First-principles data

crystal & system & method & remark & result \\
\hline
Na at the Σ9 (114)[1-10] symmetric tilt grain boundary in bcc Mo & substituting for Mo 1.9 Å from the boundary plane, one solute atom per 0.84 nm² & DFT-r2SCAN & this method missed its lab check & segregation energy from a substitutional site in bulk Mo (negative if bound) -0.69 eV \\
iron at the coincidence-lattice interface of molybdenum (110) with the titanium-terminated (111) face of TiN & A = 0.98 nm² per solute, coincidence lattice of 14:13 surface meshes, azimuthal rotation 0.8°, TiN strained by 0.2% and -2.7% & DFT-PBEsol & not checked against measurements; an idealized interface, with no sites tried inside the TiN & segregation energy from a substitutional site in bulk Mo (negative if bound) (most stable site) -0.19 eV \\